LiPbNpCl6 in P-31c / r2SCAN+U / mean Bader charge (Li): 0.92 e / mean Bader charge (Pb): 1.39 e / mean Bader charge (Np): 2.12 e / mean Bader charge (Cl): -0.74 e
YAm$_2$O$_6$ in Immm / DFT-r2SCAN / mean Bader charge (Y): 2.27 e / mean Bader charge (Am): 2.41 e / mean Bader charge (O): -1.18 e
TaFe2Al5 in I4/mmm / DFT-r2SCAN / mean Bader charge (Ta): -1.16 e / mean Bader charge (Fe): -1.63 e / mean Bader charge (Al): 0.88 e
Cs$_4$Ag$_3$CaF$_{12}$ in Im$\bar{3}$m / DFT-r2SCAN / mean Bader charge (Cs): 0.92 e / mean Bader charge (Ag): 1.23 e / mean Bader charge (Ca): 1.66 e / mean Bader charge (F): -0.75 e
Sr$_2$Ca(BO$_3$)$_2$ in C2/m / DFT-r2SCAN / mean Bader charge (Sr): 1.64 e / mean Bader charge (Ca): 1.59 e / mean Bader charge (B): 2.39 e / mean Bader charge (O): -1.61 e
C$_{11}$H$_{15}$NO$_5$ in P$\bar{1}$ / r2SCAN+rVV10 / mean Bader charge (C): 0.58 e / mean Bader charge (H): 0.06 e / mean Bader charge (O): -1.19 e / mean Bader charge (N): -1.29 e
NiPdCu2 in P4/mmm / DFT-r2SCAN / mean Bader charge (Ni): 0.12 e / mean Bader charge (Pd): -0.40 e / mean Bader charge (Cu): 0.14 e
Zr$_2$Au$_3$Al$_5$ in Cmc2$_1$ / DFT-r2SCAN / mean Bader charge (Zr): 1.46 e / mean Bader charge (Au): -3.43 e / mean Bader charge (Al): 1.47 e
Li$_2$MgPdO$_4$ in P2/m / DFT-r2SCAN / mean Bader charge (Li): 0.91 e / mean Bader charge (Mg): 1.74 e / mean Bader charge (Pd): 1.42 e / mean Bader charge (O): -1.24 e
C$_{14}$H$_{15}$BrN$_2$O in P2$_1$ / r2SCAN+rVV10 / mean Bader charge (C): 0.16 e / mean Bader charge (H): 0.09 e / mean Bader charge (O): -1.20 e / mean Bader charge (N): -1.15 e / mean Bader charge (Br): -0.08 e
Ba2SrZn2P4 in C2/m / r2SCAN+rVV10 / mean Bader charge (Ba): 1.31 e / mean Bader charge (Sr): 1.43 e / mean Bader charge (Zn): 0.51 e / mean Bader charge (P): -1.27 e
La3U2O10 in P1 / r2SCAN+U / mean Bader charge (La): 2.17 e / mean Bader charge (U): 2.94 e / mean Bader charge (O): -1.24 e
Sr$_2$Ca$_2$Au$_3$ in R$\bar{3}$m / DFT-r2SCAN / mean Bader charge (Sr): 1.27 e / mean Bader charge (Ca): 1.35 e / mean Bader charge (Au): -1.75 e
BiSc$_6$Se$_3$S$_2$ in C2/m / DFT-r2SCAN / mean Bader charge (Bi): -1.51 e / mean Bader charge (Sc): 1.58 e / mean Bader charge (Se): -1.48 e / mean Bader charge (S): -1.76 e
CdGe$_3$Br$_8$ in R$\bar{3}$m / r2SCAN+rVV10 / mean Bader charge (Cd): 1.08 e / mean Bader charge (Ge): 1.00 e / mean Bader charge (Br): -0.51 e
Au$_3$Zn$_2$Al$_2$ in C2/m / DFT-r2SCAN / mean Bader charge (Au): -1.58 e / mean Bader charge (Zn): 0.47 e / mean Bader charge (Al): 1.90 e
Co$_9$FeO$_{20}$ in P$\bar{1}$ / r2SCAN+U+rVV10 / mean Bader charge (Co): 1.68 e / mean Bader charge (Fe): 1.97 e / mean Bader charge (O): -0.85 e
Au6SiBi2 in Fm-3m / DFT-r2SCAN / mean Bader charge (Au): -0.45 e / mean Bader charge (Si): 1.19 e / mean Bader charge (Bi): 0.76 e
SrCaSiO4 in P21/m / DFT-r2SCAN / mean Bader charge (Sr): 1.66 e / mean Bader charge (Ca): 1.59 e / mean Bader charge (Si): 3.28 e / mean Bader charge (O): -1.63 e
Ca$_2$OClF in C2/m / DFT-r2SCAN / mean Bader charge (Ca): 1.59 e / mean Bader charge (O): -1.47 e / mean Bader charge (Cl): -0.84 e / mean Bader charge (F): -0.86 e
Co2Ni in Pnma / DFT-r2SCAN / mean Bader charge (Co): 0.09 e / mean Bader charge (Ni): -0.18 e
Li3HTe in Pm-3m / DFT-r2SCAN / mean Bader charge (Li): 0.88 e / mean Bader charge (H): -0.91 e / mean Bader charge (Te): -1.74 e
RbCdP in P63/mmc / r2SCAN+rVV10 / mean Bader charge (Rb): 0.75 e / mean Bader charge (Cd): 0.39 e / mean Bader charge (P): -1.14 e
C$_7$H$_7$AgO$_3$S in P2$_1$/c / r2SCAN+rVV10 / mean Bader charge (Ag): 0.76 e / mean Bader charge (H): 0.05 e / mean Bader charge (C): -0.05 e / mean Bader charge (O): -1.38 e / mean Bader charge (S): 3.34 e